Simulation summary

## HoTe(100) [Fm3̄m] grown on Y₂C₃(100) [I4̄3d]
r2SCAN+rVV10 results
separation work: 0.99 J/m^2
shortest interatomic distance across the interface: 2.38 Å
V_CPD: 0.66 eV

## BaTiO₃(010) [Amm2] grown on Bi₂O₂Se(103) [I4/mmm]
r2SCAN+rVV10 results
separation work: 1.18 J/m^2
shortest interatomic distance across the interface: 1.85 Å
potential step due to the interface dipole: -0.15 eV

## Sb(0001)/MoSi₂(001) interface
r2SCAN+rVV10 results
ideal work of separation (W_sep): 1.01 J/m^2
min(W_sep, 2γ_metal): 0.60 J/m^2
wetting angle: 0 deg
equilibrium interface separation deq: 2.32 Å

## LaYO₃(100) [Pnma] grown on LaScO₃(001) [Pnma]
r2SCAN+rVV10 results
separation work: 2.57 J/m^2
shortest interatomic distance across the interface: 2.08 Å
potential step due to the interface dipole: 0.36 eV

## Bi(0001)/tungsten carbide-structured TaN(101̄0) interface
r2SCAN+rVV10 results
ideal work of separation (W_sep): 0.56 J/m^2
min(W_sep, 2γ_metal): 0.56 J/m^2
wetting angle: 38 deg
equilibrium interface separation deq: 2.88 Å

## P63/mmc VP(10-10) on Pm-3m ScPt3(100)
r2SCAN+rVV10 results
separation work: 3.46 J/m^2
shortest interatomic distance across the interface: 2.31 Å
V_CPD: -0.39 eV

## Fd-3m Ge(110) on P-4m2 AlInAs2(100) [zincblende (110)]
r2SCAN+rVV10 results
separation work: 1.96 J/m^2
shortest interatomic distance across the interface: 2.47 Å
interface dipole barrier: 0.20 eV

## BP(110) [F4̄3m] grown on Hf₂N₂S(0001) [P3̄m1]
r2SCAN+rVV10 results
separation work: 1.21 J/m^2
shortest interatomic distance across the interface: 1.57 Å
potential step due to the interface dipole: 0.73 eV